At the r2SCAN+SOC level, CuZnGe (F-43m) shows a DOS within ~0.2 eV of E_F of 0.290 states/eV per atom and a mean Fermi speed of 11.21 10⁵ m/s.